{"compound": "ZrF4 bulk phase", "space_group": "C2/c", "system": "etch reaction ZrF4(s) + PEt3(g) → ZrF4(PEt3)(g)", "method": "RPBE//r2SCAN+rVV10", "remark": "only r2SCAN+rVV10 has a lab check's verdict", "net reaction energy per atom removed [eV]": -0.13}